First-principles data

Na8ZnMn2O3F8 (P3m1) was studied in r²SCAN+U, where its maximum local moment m$_{max}$ equals 3.99 μB, its μ$_{0M}$ equals 0.00 T and its energy of the lowest non-ferromagnetic order relative to the ferromagnetic state equals -124 meV per magnetic atom.
CuMn$_2$O$_4$ (copper manganite) (P$\bar{1}$, #2) was studied in r²SCAN+U, where its maximum local moment m$_{max}$ equals 3.31 μB, its μ$_{0M}$ equals 0.00 T and its energy of the lowest non-ferromagnetic order relative to the ferromagnetic state equals -69.2 meV per magnetic atom.
Mn$_4$Nb$_3$ZrSi$_4$ (P$\bar{6}$2m, #189) was studied in DFT (LDA) (remark: the magnetic order is undecided), where its maximum local moment m$_{max}$ equals 0.91 μB, its μ$_{0M}$ equals 0.00 T, its abs(P(E$_F$)) equals 1 % and its energy of the lowest non-ferromagnetic order relative to the ferromagnetic state equals -18 meV per magnetic atom.
Fe$_4$VZr (F$\bar{4}$3m, #216) was studied in DFT-r2SCAN, where its maximum local moment m$_{max}$ equals 2.48 μB, its μ$_{0M}$ equals 0.83 T and its abs(P(E$_F$)) equals 30 %.
RuAgO$_3$ (R$\bar{3}$, #148) was studied in DFT-r2SCAN, where its maximum local moment m$_{max}$ equals 1.34 μB, its μ$_{0M}$ equals 0.00 T and its energy of the lowest non-ferromagnetic order relative to the ferromagnetic state equals -132.4 meV per magnetic atom.
Within DFT-r2SCAN, ZrTiVCrGe2 (P21/m) is found to have a maximum local moment m$_{max}$ of 2.76 μB, a μ$_{0M}$ of 0.00 T, an abs(P(E$_F$)) of 0.00 % and an energy of the lowest non-ferromagnetic order relative to the ferromagnetic state of -150 meV per magnetic atom.
CuCoCr2Te6 (P3m1) was studied in r²SCAN+rVV10 (remark: the magnetic order is undecided), where its maximum local moment m$_{max}$ equals 3.06 μB, its μ$_{0M}$ equals 0.26 T, its abs(P(E$_F$)) equals 20 % and its energy of the lowest non-ferromagnetic order relative to the ferromagnetic state equals 0.0 meV per magnetic atom.
Au$_2$MnZr (Fm$\bar{3}$m, #225) was studied in DFT-r2SCAN, where its maximum local moment m$_{max}$ equals 4.36 μB, its μ$_{0M}$ equals 0.00 T, its abs(P(E$_F$)) equals 0.00 % and its energy of the lowest non-ferromagnetic order relative to the ferromagnetic state equals -12 meV per magnetic atom.
Within DFT-r2SCAN, Nb2FeC (R-3m) is found to have a maximum local moment m$_{max}$ of 2.89 μB, a μ$_{0M}$ of 0.47 T, an abs(P(E$_F$)) of 18 % and an energy of the lowest non-ferromagnetic order relative to the ferromagnetic state of 6 meV per magnetic atom.
ZrCrCoO$_5$ (P2$_1$/c, #14) was studied in r²SCAN+U, where its maximum local moment m$_{max}$ equals 2.51 μB, its μ$_{0M}$ equals 0.00 T and its energy of the lowest non-ferromagnetic order relative to the ferromagnetic state equals -7 meV per magnetic atom.
MnCrTiC (P4/mmm, #123) was studied in DFT-r2SCAN, where its maximum local moment m$_{max}$ equals 2.86 μB, its μ$_{0M}$ equals 0.42 T and its abs(P(E$_F$)) equals 29 %.
NbLaO$_3$ (Pnma, #62) was studied in DFT-r2SCAN, where its maximum local moment m$_{max}$ equals 0.65 μB, its μ$_{0M}$ equals 0.00 T and its energy of the lowest non-ferromagnetic order relative to the ferromagnetic state equals -117 meV per magnetic atom.
WMn$_2$CdO$_6$ (R3, #146) was studied in r²SCAN+U+rVV10, where its maximum local moment m$_{max}$ equals 4.13 μB, its μ$_{0M}$ equals 0.00 T and its energy of the lowest non-ferromagnetic order relative to the ferromagnetic state equals -25.8 meV per magnetic atom.
Within r²SCAN+U+rVV10, Ni$_2$CuBiO$_6$ (Pnma, #62) is found to have a maximum local moment m$_{max}$ of 1.68 μB, a μ$_{0M}$ of 0.00 T and an energy of the lowest non-ferromagnetic order relative to the ferromagnetic state of -11 meV per magnetic atom.
Within DFT-r2SCAN, Fe$_5$CuN$_4$ (Cmc2$_1$, #36) is found to have a maximum local moment m$_{max}$ of 3.12 μB, a μ$_{0M}$ of 0.00 T and an abs(P(E$_F$)) of 0.00 %.
Bi2VO4 (P21/c) was studied in r²SCAN+U+rVV10 (remark: the magnetic order is undecided), where its maximum local moment m$_{max}$ equals 1.44 μB, its μ$_{0M}$ equals 0.16 T, its abs(P(E$_F$)) equals 81 % and its energy of the lowest non-ferromagnetic order relative to the ferromagnetic state equals 0.0 meV per magnetic atom.